First-principles data

monoclinic C₇H₁₂AgNO₃S (C2, #5) | r²SCAN+rVV10 | mean Ag Bader volume 21.5 Å³ | mean C Bader volume 7.8 Å³ | mean O Bader volume 17.2 Å³ | mean N Bader volume 13.4 Å³ | mean H Bader volume 6.2 Å³ | mean S Bader volume 19.7 Å³
AlB2-type ThNi₂ | DFT (r2SCAN) | mean Th Bader volume 22.0 Å³ | mean Ni Bader volume 16.2 Å³
Cu2MgCr4S8 (R-3m) | DFT (r2SCAN) | mean Cu Bader volume 14.0 Å³ | mean Mg Bader volume 5.3 Å³ | mean Cr Bader volume 9.7 Å³ | mean S Bader volume 22.5 Å³
monoclinic Cu1 F5 Sc1 (C2/c, #15) | r²SCAN+U | mean Cu Bader volume 9.6 Å³ | mean Sc Bader volume 8.1 Å³ | mean F Bader volume 14.4 Å³